We ran GGA-PBE on CdZnTe2 in R3m (-1.2% biaxial strain in the (0001) plane) and found that its lowest ω_opt(Γ) (< 0 if imaginary) is 33.50 1/cm. When NiBaCsO₃ in Cmce, no. 64 is calculated with PBE+U, the magnetization M is 0.0 μ_B/atom. We ran GGA-PBE on HfSi₂O₆ in C222, no. 21 and found that its calculated minimum vertical band gap is 5.222 eV. We ran GGA-PBEsol on Co3NiSi8 in C2/m (+1% biaxial strain in the (001) plane) and found that its average DOS within approximately ±0.4 eV of the Fermi level is 0.269 states/eV per atom, its energy difference ΔE with respect to the unstrained lattice is 2.191 meV per atom and its average in-plane stress (σxx + σyy)/2 (tensile > 0) is 2.728 GPa. When Ga3B3N5As in Cm is calculated with SevenNet-l3i5+D3(BJ) (machine-learned potential), the V/N is 11 Å³/atom. We ran r2SCAN meta-GGA on V₃Cu₂La₂O₁₀ in I4/mmm, no. 139 and found that its largest on-site spin moment is 1.050 Bohr magnetons. When SnHfSi₂O₈ in Immm, no. 71 is calculated with LAK, the calculated energy band gap is 3.6 eV. When MoTiHfN₃ in I4mm, no. 107 is calculated with PBE+SOC (remark: doubtful: the k-mesh, or the interpolation on it, may be too coarse), the average DOS within approximately ±0.2 eV of the Fermi level is 0.402 states/eV per atom. We ran DFT-LDA on an atomically thin sheet of Sn₃ZrS₈ (+0.75% uniaxial strain in its plane, at right angles to a shortest lattice vector) and found that its E_vac − E_VBM is 6.8 eV. When InPdLaO₄ in I4mm, no. 107 is calculated with GGA-PBE (remark: doubtful), the average DOS within approximately ±0.2 eV of the Fermi level is 0.109 states/eV per atom. When MoWSe₃Te in P3m1, no. 156 (-2.25% uniaxial strain along [11-20]) is calculated with DFT-LDA, the calculated minimum vertical band gap is 0.993 eV. We ran PET-OMat-S (machine-learned potential) on CoNi2Si6 in P-3m1 and found that its heat of formation is -0.4 eV per atom.